Crystal  Symmetry  Case  Functional  Remark  Result
Pd9InPb2  P-3m1  -  PET-OMat-S (machine-learned potential)  -  shear modulus (Hill average) 43.20 GPa; Young's modulus (Hill average) 116.6 GPa; elastic constant C11 196.6 GPa; elastic constant C12 100.6 GPa; elastic constant C13 90.57 GPa; elastic constant C33 204.5 GPa
orthorhombic Cr5Fe3  Cmmm  -  MACE-MPA-0 (machine-learned potential)  -  shear modulus (Hill average) 102.2 GPa; Young's modulus (Hill average) 256.2 GPa; Poisson's ratio (Hill average) 0.253; longitudinal speed of sound in a polycrystal 6.363 km/s; transverse speed of sound in a polycrystal 3.660 km/s; elastic Debye temperature 534.2 K
orthorhombic Pd2CuAuZn  Cmcm  -  PET-OMat-S (machine-learned potential)  -  shear modulus (Hill average) 39.57 GPa; Young's modulus (Hill average) 108.6 GPa; Poisson's ratio (Hill average) 0.372; longitudinal speed of sound in a polycrystal 4.025 km/s; transverse speed of sound in a polycrystal 1.814 km/s; elastic Debye temperature 247.7 K
CaCoZn3  Pm-3m  -  SevenNet-l3i5 (machine-learned potential)  -  shear modulus (Hill average) 18.41 GPa; Young's modulus (Hill average) 50.48 GPa; elastic constant C11 158.3 GPa; elastic constant C12 18.37 GPa; elastic constant C44 4.01 GPa; Poisson's ratio (Hill average) 0.371
tetragonal FePt6Au  I4/mmm  -  MACE-MPA-0 (machine-learned potential)  -  shear modulus (Hill average) 67.74 GPa; Young's modulus (Hill average) 184.6 GPa; highest zone-centre vibration of the computed cell 190.5 cm⁻¹; Poisson's ratio (Hill average) 0.363; longitudinal speed of sound in a polycrystal 4.074 km/s; transverse speed of sound in a polycrystal 1.891 km/s
monoclinic CdClI  C2/m  -  PBEsol+D3(BJ)  -  shear modulus (Hill average) 11.29 GPa; Young's modulus (Hill average) 29.86 GPa; Poisson's ratio (Hill average) 0.323
monoclinic CaCdAs  C2/m  on the lattice of CaZnAs  DFT (PBEsol)  -  shear modulus (Hill average) 16.83 GPa; Young's modulus (Hill average) 47.26 GPa; Poisson's ratio (Hill average) 0.404; longitudinal speed of sound in a polycrystal 4.271 km/s; transverse speed of sound in a polycrystal 1.717 km/s
tetragonal BaSrTe2  P4/mmm  -  r2SCAN meta-GGA  -  shear modulus (Hill average) 19.76 GPa; Young's modulus (Hill average) 49.31 GPa; elastic constant C11 57.39 GPa; elastic constant C12 30.04 GPa; elastic constant C13 10.27 GPa
MgHg2ZnTe4  I-4  on the lattice of CdHg2ZnTe4  DFT (PBEsol)  -  shear modulus (Hill average) 15.32 GPa; Young's modulus (Hill average) 40.86 GPa; elastic constant C11 52.92 GPa; elastic constant C12 34.39 GPa; elastic constant C13 34.86 GPa
TaAlCo3Ni  R3m  -  EAM (force field)  -  shear modulus (Hill average) 61.05 GPa; Young's modulus (Hill average) 162.6 GPa; elastic constant C11 249.6 GPa; elastic constant C12 120.8 GPa; elastic constant C13 112.2 GPa; elastic constant C33 256.5 GPa
trigonal WSn4C5  P3m1  -  PET-MAD-S 1.6 (machine-learned potential)  -  shear modulus (Hill average) 68.71 GPa; Young's modulus (Hill average) 179.0 GPa; elastic constant C11 264.8 GPa; elastic constant C12 113.5 GPa; elastic constant C13 83.71 GPa; elastic constant C33 267.2 GPa
Ca2MgSO6  Fm-3m  -  DFT (PBEsol)  -  shear modulus (Hill average) 102.9 GPa; Young's modulus (Hill average) 254.4 GPa; elastic constant C11 288.8 GPa; elastic constant C12 96.97 GPa; elastic constant C44 107.8 GPa
In4AlAsSb4  R3m  -  PET-OMAD-S (machine-learned potential)  -  shear modulus (Hill average) 22.30 GPa; Young's modulus (Hill average) 57.53 GPa; elastic constant C11 79.12 GPa; elastic constant C12 29.21 GPa; elastic constant C13 27.51 GPa; elastic constant C33 84.36 GPa
tetragonal Mg2PdH4  I4/mmm  -  PET-MAD-S 1.6 (machine-learned potential)  -  shear modulus (Hill average) 47.18 GPa; Young's modulus (Hill average) 116.1 GPa; elastic constant C11 131.6 GPa; elastic constant C12 62.67 GPa; elastic constant C13 17.92 GPa; elastic constant C33 184.6 GPa
tetragonal CuCoAl2  P4/mmm  -  SevenNet-l3i5 (machine-learned potential)  -  shear modulus (Hill average) 40.44 GPa; Young's modulus (Hill average) 112.3 GPa; elastic constant C11 254.7 GPa; elastic constant C12 100.8 GPa; elastic constant C13 146.6 GPa; elastic constant C33 218.6 GPa
Hg5ZnS4TeSe  Pm  -  Stillinger-Weber (force field)  -  shear modulus (Hill average) 22.78 GPa; Young's modulus (Hill average) 61.14 GPa; Poisson's ratio (Hill average) 0.342; longitudinal speed of sound in a polycrystal 3.563 km/s; transverse speed of sound in a polycrystal 1.746 km/s; elastic Debye temperature 197.1 K
tetragonal YBiO4  I41/amd  -  MACE-MPA-0 (machine-learned potential)  doubtful: the cell is unstable against strain in DFT  shear modulus (Hill average) 29.63 GPa; Young's modulus (Hill average) 80.74 GPa; elastic constant C11 136.4 GPa; elastic constant C12 52.95 GPa; elastic constant C13 79.27 GPa; elastic constant C33 227.6 GPa
Sc4SiO8  C2/m  -  MACE-MPA-0 (machine-learned potential)  -  shear modulus (Hill average) 55.62 GPa; Young's modulus (Hill average) 145.4 GPa; Poisson's ratio (Hill average) 0.308; longitudinal speed of sound in a polycrystal 7.372 km/s; transverse speed of sound in a polycrystal 3.887 km/s; elastic Debye temperature 570.6 K
rhombohedral Sr4HgPb2  R-3m  -  SevenNet-l3i5 (machine-learned potential)  -  shear modulus (Hill average) 10.93 GPa; Young's modulus (Hill average) 28.74 GPa; elastic constant C11 40.82 GPa; elastic constant C12 19.67 GPa; elastic constant C13 17.53 GPa; elastic constant C33 42.38 GPa
IrTi4Al5  P4/mmm  -  PET-MAD-S 1.6 (machine-learned potential)  -  shear modulus (Hill average) 75.17 GPa; Young's modulus (Hill average) 187.6 GPa; elastic constant C11 237.4 GPa; elastic constant C12 52.99 GPa; elastic constant C13 93.72 GPa; elastic constant C33 165.7 GPa
monoclinic Co2Ni2CuAl5  P2/m  -  SevenNet-l3i5 (machine-learned potential)  -  shear modulus (Hill average) 43.89 GPa; Young's modulus (Hill average) 120.4 GPa; Poisson's ratio (Hill average) 0.371; longitudinal speed of sound in a polycrystal 6.001 km/s; transverse speed of sound in a polycrystal 2.715 km/s; elastic Debye temperature 397.1 K
tetragonal MnPt4Ni3  I4/mmm  -  PET-OMat-S (machine-learned potential)  -  shear modulus (Hill average) 80.41 GPa; Young's modulus (Hill average) 204.4 GPa; elastic constant C11 231.3 GPa; elastic constant C12 108.2 GPa; elastic constant C13 116.7 GPa; elastic constant C33 197.4 GPa
orthorhombic Mg2Hg2ZnSe5  Imm2  on the lattice of Mg2Cd2ZnSe5  DFT (PBEsol)  -  shear modulus (Hill average) 15.76 GPa; Young's modulus (Hill average) 43.12 GPa; Poisson's ratio (Hill average) 0.368; longitudinal speed of sound in a polycrystal 3.618 km/s; transverse speed of sound in a polycrystal 1.652 km/s
orthorhombic MgNiZn10  Imm2  -  PET-OMat-S (machine-learned potential)  -  shear modulus (Hill average) 31.00 GPa; Young's modulus (Hill average) 82.19 GPa; Poisson's ratio (Hill average) 0.326; longitudinal speed of sound in a polycrystal 4.147 km/s; transverse speed of sound in a polycrystal 2.109 km/s; elastic Debye temperature 287.7 K